| compound | symmetry | case | experiment | method | result |
|---|---|---|---|---|---|
| Sn₃C₂Ge | P3m1 | - | - | PET-OMAD-S (machine-learned potential) | cell volume per atom 19.4 Å³ per atom |
| NiTa₄C₃ | P6₃/mmc | - | - | DFT-PBE | cell parameter a 3.131 angstrom; c-axis lattice parameter 23.35 angstrom |
| NiAl7 | Cmmm | -1% uniaxial strain along [100] | - | EAM (force field) | ΔE vs. the undeformed cell 0.444 meV/atom; uniaxial normal stress (compression negative) -0.923 GPa |
| FeI2 | P-3m1 | +2% uniaxial strain along [11-20], other dimensions held | unstrained FeI2 (CdI2 type, P-3m1): ordered moment 3.7 μB (for Fe) | rev-vdW-DF2 | density of states within about 0.4 eV of the Fermi energy 1.053 states/eV per atom; largest local magnetic moment (spin contribution) 3.348 μ_B; ΔE vs. the undeformed cell 2.190 meV/atom; uniaxial normal stress (compression negative) 1.060 GPa |
| LiInPCl | R3m | at 4 GPa | - | PBE+D3(BJ) | relative volume change -13.50 % |
| GaTe | - | two-dimensional (2D) nanosheet, both in-plane lattice constants changed by -0.75% | - | DFT (r2SCAN) | conduction band minimum below the vacuum level 3.68 eV |
| WNb | R-3m | - | - | PW91 | density of states within about 0.2 eV of the Fermi energy 0.881 states/eV per atom |
| Li₂HOI | Pnma | - | - | DFT-PBE | wavenumber of the lowest-lying optical phonon at the Brillouin zone centre (negative if imaginary) 30.37 cm-1; ⟨ε∞⟩ 2.765; direction-averaged n(0) 1.663 |
| Ta4WTi2C7 | Cm | -1.6% biaxial strain in the (001) plane | - | DFT-PBE | cell volume per atom 10.6 Å³ per atom |
| SnGe | R3m | (0001) plane strained biaxially by +3%, remaining dimensions unchanged | - | DFT-PBEsol | calculated energy gap 0.00 eV |
| Mo₂InAgO₈ | I-4 | - | - | DFT-PBE | cell volume per atom 12.7 Å³ per atom |
| Pb3Zr2TiO9 | Pm | -1% biaxial strain in the (001) plane | - | DFT-PBEsol | ΔE vs. the undeformed cell 1.187 meV/atom; average in-plane normal stress (+ tensile, − compressive) -1.246 GPa |
| Al₄NPAs₂ | R3m | - | - | MACE-MPA-0 (machine-learned potential) | wavenumber of the lowest-lying optical phonon at the Brillouin zone centre (negative if imaginary) 61.35 cm-1 |
| KSbO2 | R-3m | - | - | DFT-PBEsol | incompressibility 79 GPa |
| rock-salt HgTe | Fm-3m | - | - | DFT (r2SCAN) | density of states within about 0.2 eV of the Fermi energy 0.571 states/eV per atom; average Fermi velocity 7.509 10⁵ m/s |
| Sr2HfRuO6 | I4/m | - | - | DFT (LDA) | net magnetization 0.20 μB per atom |